TcGe (technetium germanide) (P2₁3) / r2SCAN, from the Fermi surface / mean plasma energy ħω_p: 2.91 eV
TaTe5 (Cmcm) / rev-vdW-DF2 / crystallographic density Dx: 7.37 g/cm³ / energy above the convex hull of competing phases: 62 meV/atom / density of states at the Fermi level: 0.51 per eV per atom
SnReO₃ (tin rhenium oxide) (R3̄) / HSE06 / calculated Eg^dir: 0.77 eV
W₈N (tungsten nitride) (Fmm2), (100) face / r2SCAN / surface energy: 1.84 J m⁻²
CuHg₂AlTe₄ (copper mercury aluminum telluride) (I4̄2m), temperature: 300 / derived from AMSET without the carriers' screening of phonons (r2SCAN's bands fitted to HSE06's, with spin-orbit coupling), and from the phonons' Boltzmann equation (r2SCAN) / n-type zT_max at 600 K with κ_lat extrapolated from 300 K: 0.33
Sr-Cu-Be compound SrCu₂Be (R3̄m) / r2SCAN / formation enthalpy: -0.02 eV per atom
Si₂OS₃ (P4̄n2) / r2SCAN+rVV10 / ω_max(Γ) without LO-TO splitting: 1106 cm-1 / position of the strongest Raman peak between 120 and 400 cm⁻¹: 391 cm-1 / scattering efficiency S of the strongest band at Raman shifts from 120 to 400 cm⁻¹: 496.4 10⁻⁹ per cm and steradian / integrated intensity of the strongest Raman peak between 120 and 400 cm⁻¹ relative to the whole spectrum: 39 % / Raman efficiency summed over all non-longitudinal modes between 120 and 400 cm⁻¹: 1072.4 10⁻⁹ per cm and steradian
Ni-Be compound NiBe₅ (F4̄3m) / r2SCAN / formation enthalpy: -0.24 eV per atom
MgZr₂N₃ (magnesium zirconium nitride) (C2/c) / r2SCAN / net magnetic moment μ: 0.00 μB/atom
MgSiF6 (R-3) / r2SCAN / bulk modulus K: 33 GPa
GaSiAsSe (R3m) / r2SCAN+D4 / calculated band gap Eg: 1.08 eV
Cu2CdGeTe3S (Cm) / r2SCAN+rVV10 / calculated band gap Eg: 0.21 eV
(112)-oriented Ni₄SiB surface (P2₁/m), no spin / r2SCAN / E_vac − EF: 5.03 eV
Ca-Ag-Cd compound CaAg₅Cd (I4̄m2) / PBEsol / bulk modulus K: 85 GPa
La3ThSi8 (P6/mmm) / r2SCAN / bulk modulus K: 89 GPa
(112)-oriented SnPb₃Ge₄Te₈ surface (Cm) / r2SCAN+rVV10 / surface energy: 0.36 J m⁻²
SrIr₂As₂ (strontium iridium arsenide) (P4/nmm) / r2SCAN / atomic volume: 18.8 Å3/atom
Ca₃AgHgN₃ (calcium silver mercury nitride) (I4mm), (112) face / r2SCAN+rVV10 / surface energy: 1.02 J m⁻²
Na₃AlAs₂ (sodium aluminum arsenide) (Ibam) / r2SCAN / formation enthalpy: -0.66 eV per atom
Cu₂ZnMn₅Te₈ (copper zinc manganese telluride) (P4̄m2) / r2SCAN / calculated band gap Eg: 0.00 eV
Cd₂SiAs₄ (I4̄) / r2SCAN / crystallographic density Dx: 5.42 g/cm³ / energy above the convex hull of competing phases: 239 meV/atom / atomisation energy per atom: 2.55 eV per atom / density of states at the Fermi level: 0.37 per eV per atom
AgCuPa₂N₄ (silver copper protactinium nitride) (P6̄m2) / HSE06 / calculated band gap including spin-orbit coupling: 2.53 eV / energy above the convex hull of competing phases: 113 meV/atom
NaGeTaO₅ (C2/c) / HSE06+D3 / calculated band gap Eg: 5.25 eV
Ta₉VO₂₅ (tantalum vanadium oxide) (I4̄), (100) face / r2SCAN / surface energy: 1.16 J m⁻²
(011̄3)-oriented NbSc₂C₂Se surface (P3̄m1) / r2SCAN / surface energy: 1.09 J m⁻²
ZnTe (F-43m) / r2SCAN / crystallographic density Dx: 5.61 g/cm³ / energy above the convex hull of competing phases: -402 meV/atom / atomisation energy per atom: 2.44 eV per atom; vs experimental value: density 5.72 g/cm³ (cubic, 298 K), cohesive energy 2.28 eV per atom (heats of formation)
LiCa₃Al₆O₁₂ (lithium calcium aluminum oxide) (P6₃mc) / r2SCAN / proportion of the positive part of the thermal expansion coefficient α at 300 K cancelled by phonons with Grüneisen parameter γ < 0, from the r2SCAN functional: 70 % / αV/3 at 300 K (r2SCAN, full QHA): 1.9 ppm/K
KCaCu₂Sb₂ (potassium calcium copper antimonide) (P3̄m1), (112̄2) face / r2SCAN+rVV10 / surface energy: 0.75 J m⁻²
Cs₃Ca₂Mo₂O₁₂As (C2/c) / r2SCAN / atomic volume: 18.6 Å3/atom
Ir₂Ga₂Si (iridium gallium silicide) (P3̄m1) / PBEsol / formation enthalpy: -0.47 eV per atom
Cu5Zn3Al3 (P3m1) / r2SCAN / shear modulus μ: 55 GPa / tensile modulus: 145 GPa
Cu₃Au₃Ta₂Te₈ (copper gold tantalum telluride) (R3m), temperature: 600, bands: hse06, carriers: holes, doping: 19 / phonons at Γ and the response to a field (r2SCAN) / relative permittivity εr (static, AMSET input): 9.5 / effective polar-optical-phonon (POP) energy: 12 meV